Computed values

Pb2SnNb3O9 (Cmmm), +3.38% shear strain between [100] and [001] by r2SCAN-L => mean density of states in a window of roughly ±0.4 eV centred on EF 0.373 states/eV per atom
TiWRu3Co2Ni (#24), under 8 GPa pressure by PBEsol => mean density of states in a window of roughly ±0.4 eV centred on EF 0.949 states/eV per atom
EuIn2 (#74) by N12 => mean density of states in a window of roughly ±0.4 eV centred on EF 1.537 states/eV per atom, degree of spin polarisation around EF 70.26 %, largest local magnetic moment (spin contribution) 6.657 μ_B
ZrNb6C2N5 (#44) by PBEsol => mean density of states in a window of roughly ±0.4 eV centred on EF 0.422 states/eV per atom